DFT results

Task: estimate the r2SCAN+rVV10 result for perovskite-structured PbTiO3 (fully optimized at 0 GPa, P4mm space group) (remark: not checked against measurements).
Answer: shortest pseudocubic lattice constant 3.875 Å, middle pseudocubic lattice constant 3.875 Å, longest pseudocubic lattice constant 4.217 Å, cell volume divided by the number of formula units 63.33 Å³ and largest displacement magnitude u_max from ideal positions 0.51 Å